First-principles data

r2SCAN predicts that an O atom (bonded to 2 Ga and 1 Zn at 1.84 to 1.94 Å) in amorphous phase of InGaZnO4 (3 K/ps quench) (melt-quench model no. 2, without defects) (remark: such values missed their lab check; a learned potential made the glass; the sign means little, as η is near 1) has a C_Q (e²qQ/h) of ¹⁷O of 4.71 MHz and an EFG tensor asymmetry of 0.97.